Computed values

| formula | space group | method | DOS at EF [per eV per atom] |
|---|---|---|---|
| LaPd2Al5 | No. 71 | DFT (r2SCAN) | 0.30 |